Simulation summary

CoCp(CO)2 adsorbed on Si-terminated CoSi2(111) precovered with 6.1 I per nm² (1.49 nm² cell) was studied in rev-vdW-DF2 (remark: the search may have missed a lower arrangement of the layer), where its maximum Co–C bond distance in the adsorbate equals 2.11 Å, its longest C–C bond in the adsorbed species equals 1.45 Å and its C–O bond length in the adsorbate equals 1.16 Å.